Calculated properties

Calculations on interstitial O in amorphous Ga-Zn oxide (Ga:Zn = 1:5) (at a site where it rests at charge 0 as a peroxide ion, with O bonded to Ga at 1.93 Å, Zn at 2.03 Å, Zn at 2.18 Å, and O bonded to Zn at 2.07 Å, Ga at 2.25 Å, Fermi level at the conduction band minimum, against ½O2) with r2SCAN meta-GGA (remark: a learned potential made the glass; not checked against measurements, and a related check on crystals missed; one site in one model; includes a lasting rearrangement of the glass) yield a formation energy of the defect in the -2 charge state of -1.24 eV.
Calculations on Ca on Ga's site next to a vacancy of O in β-Ga2O3 [C2/m] (on the Ga site with 6 O neighbours at a mean 2.00 Å and the O site with 3 Ga neighbours at a mean 1.87 Å, net spin 1 μB at charge 0 and 0 μB at charge -1, in a metastable form at charge 0) with HISS (remark: one charge is never the lowest (negative U); such barriers missed their lab check, and real ones can be far lower) yield a classical activation energy for electron capture at charge 0, from the CC diagram of 0.11 eV and a Marcus activation energy for electron capture by the defect in charge state 0 of 0.13 eV.
Calculations on the antipolar Pbca phase of HfO2 with Ca and Mo substituted on 3.12% and 3.12% of the cation sites, respectively (stress-free, one quasi-random Hf30CaMoO64 cell) with r²SCAN+rVV10 (remark: not checked against measurements) yield a pseudocubic short-axis length of 4.995 angstrom, a middle pseudocubic lattice parameter of 5.054 angstrom and a maximum pseudocubic lattice parameter of 5.221 angstrom.
With binary-encounter-Bethe (BEB) theory on G0W0 levels//ωB97X-D3(BJ), we obtain for gaseous SeCl(SH) (name: chloro(sulfanyl)selenium) (remark: not checked against measurements) an electron kinetic energy at the ionisation cross-section peak (E_peak) of 62 eV.
With B3LYP-D4/C-PCM, we obtain for the first transition state in the aqueous cleavage of the Si-O bond of Si(OH)3-OPO(OH)2 (a cluster model of phosphosilicate glass) by water (helped by NH3) (3 further explicit waters, etchant at 1 mol/L, associative path; at this point: Si-O forms and H transfer) a Si–O(leaving group) distance of 1.699 angstrom, a modulus of the imaginary frequency ωi of 693 cm⁻¹, an internuclear distance of the nascent Si–O bond of 1.861 angstrom and an angle between the incoming and leaving groups at the reaction center of 89 degrees.
With HSE06 on r²SCAN geometries, we obtain for a Zn atom (bonded to 4 O; 2.87 Å from the defect) at an O vacancy (charge 0; the missing O was bonded to 2 In and 1 Ga; nearest metals Ga at 1.5 Å, In at 2.4 Å, In at 2.5 Å, Zn at 2.9 Å and Ga at 2.9 Å) in a-InGaZnO (In:Ga:Zn = 2:3:1) (remark: such values missed their lab check; a learned potential made the glass) a ⁶⁷Zn quadrupolar coupling constant C_Q of 17.3 MHz.
Calculations on Y substituting for Si in zirconium disilicide [Cmcm] (the lowest of the inequivalent sites, rich limits set by the pure elements or spontaneous vacancies, ignoring other compounds) with r2SCAN meta-GGA (remark: not checked against measurements) yield a solution energy of Y under Zr-rich conditions, relative to bulk Y of 1.17 eV and a solution energy of Y under Si-rich conditions, relative to bulk Y of 1.96 eV.
Calculations on the band of the Hf-O stretch of OH bonded to Hf (one mode per cell) at the reacting site before the step O-HfCl2(OH)* + H2O → O-HfCl(OH)2* + HCl (earlier: HfCl4 binds at O-H and loses Cl as HCl, then H2O replaces the grafted group's Cl with OH, releasing HCl) on OH-terminated α-cristobalite SiO2(101) with 4.9 single Si-OH groups per nm² (1.6 nm² cell) with DFT (PBEsol) (remark: not checked against measurements; less sure, as it couples to atoms that were held; rough, from few k-points) yield a sum of the two in-plane components of the infrared intensity per cell of 210 km/mol.
With PBEsol on r²SCAN geometries, we obtain for Mn on C's site in MoC [P-6m2] (remark: not checked against measurements) a Mn impurity formation energy, referenced to bulk Mn and diamond of 4.43 eV.
Calculations on the etch step *Ti + *OH + HCl(g) → *Ti-Cl + H2O(g) (HCl turning OH into H2O; once the site has reacted with 1 HCl) on anatase TiO2(001) without adsorbates (1.28 nm² cell) with HSE06-D3(BJ)//r²SCAN+rVV10 (remark: not checked against measurements; a higher saddle may lie on the way; a lower path may exist; a spin crossing wasn't calculated; the path doesn't form the gaseous product; the saddle covers only a later part of the step; the surface is metastable, as it has a lower form) yield an energy barrier from the adsorbed state of 0.12 eV and a transition state energy with respect to the separated reactants of -0.30 eV.
Calculations on an O atom (bonded to 4 Zn at 1.90 to 1.98 Å) in a-InZnO (In:Zn = 1:2) (defect-free, quenched sample 5) with r²SCAN with semicore states (remark: such values missed their lab check; a learned potential made the glass) yield a nuclear quadrupole coupling constant C_Q of ¹⁷O of 1.92 MHz.
With PBEsol on HSE06 geometries, we obtain for interstitial vanadium (V, which isn't a vacancy) in diamond-cubic Ge [Fd-3m] (at the measured lattice, charge +1, spin 2, about Td symmetry, nucleus: Ge with 4 Ge at 2.43 to 2.45 Å, 5.01 Å from the atom with the most spin, mean of 4 alike) (remark: not a gapped ground state in this method; the isotropic part lacks core polarization) an a_iso(⁷³Ge) of -5.66 MHz and a ⁷³Ge axial hyperfine parameter b (defined by A∥ = a + 2b) of -0.16 MHz.
Calculations on the Hf-Li pair (Hf_Al–Li_Al) in 2H-aluminum nitride (charge -1) with r2SCAN meta-GGA (remark: such values missed their lab check) yield a N 1s initial-state CLS (binding-energy scale, perfect-crystal reference) of one atom at a distance of 1.4 Å from the defect centre of -0.98 eV, a N 1s initial-state CLS (binding-energy scale, perfect-crystal reference) of one atom at a distance of 1.9 Å from the defect centre of -0.88 eV, an initial-state N 1s core-level binding-energy shift relative to the perfect crystal, averaged over 2 atoms 2.7 Å from the defect center of -0.26 eV, an initial-state N 1s core-level binding-energy shift relative to the perfect crystal, averaged over 2 atoms 3.0 Å from the defect center of -1.68 eV, a N 1s initial-state CLS (binding-energy scale, perfect-crystal reference) of one atom at a distance of 3.4 Å from the defect centre of -0.02 eV and a N 1s initial-state CLS (binding-energy scale, perfect-crystal reference) of one atom at a distance of 4.2 Å from the defect centre of -0.50 eV.
Calculations on the reaction Ru(C2H5)Cp(CO)2* → Ru(CH3CH)Cp(CO)2* + H* on Ru(10-15) precovered with 8.9 O per nm² (1.69 nm² cell) with harmonic transition-state theory on RPBE//rev-vdW-DF2 (remark: the layer has a lower arrangement that the search missed; the layer rearranges into a higher form than its reference, and a lower one may exist; the search may have missed a lower arrangement of the layer; any barrier to entering the layer is left out; may be too fast, as any rise to the separated fragments isn't counted) yield a log10 of the reactive sticking coefficient at 300 °C, neglecting site blocking by the layer of -14.5.
With r²SCAN with half a core hole, we obtain for an O atom (of a hydroxyl; neighbours In at 2.22 Å (which has 6 O), In at 2.25 Å (6 O), In at 2.27 Å (6 O); H at 0.985 Å; 0.98 Å from the defect) at interstitial H (charge +1; as a hydroxyl; nearest metals In at 2.4 Å, In at 2.7 Å, In at 2.8 Å, In at 2.9 Å and In at 3.7 Å) in non-crystalline In2O3 (1 eV broadening, energy scale calibrated to ZnO's measured peak) (remark: such values missed their lab check; a learned potential made the glass) a leading-edge position of the O K-edge XAS at σ_abs = 0.25 Mb of 533.20 eV, a centre of gravity of the oxygen K-edge X-ray absorption spectrum over 528–548 eV of 539.90 eV, an energy of the 1st of 2 peaks in the oxygen K-edge X-ray absorption spectrum of 537.1 eV and an O K-edge photoabsorption peak location (no. 2 of 2) of 540.1 eV.
Calculations on Pd substituting for Mg in magnesia [Fm-3m] (net spin 1 μB at charge -1 and 0 μB at charge -2) with HSE06 hybrid DFT (remark: such barriers missed their lab check, and real ones can be far lower) yield a classical activation energy for electron capture at charge -1, from the CC diagram of 0.09 eV and a Marcus activation energy for electron capture by the defect in charge state -1 of 0.09 eV.